Computed values

r²SCAN predicts that an In atom (bonded to 5 O; 3.59 Å from the defect) at interstitial H (charge -1; as a hydroxyl; nearest metals Zn at 2.3 Å, Zn at 2.6 Å, In at 2.9 Å, In at 3.0 Å and In at 3.3 Å) in underdense amorphous InGaZnO4 of density 5.24 g/cm³ (remark: not checked against measurements; a learned potential made the glass; metals trap two of the electrons, and in HSE06 such forms are almost never as stable as charge +1; without the cell's charged background, about 0.2 eV higher per unit of positive charge; with the core hole its sign may differ) has an In 1s XPS binding energy shift (initial-state approximation) referenced to the mean of all In sites in the defect-free film of 0.29 eV and an initial-state ΔBE(In 1s) vs. the same atom without the defect of -0.04 eV.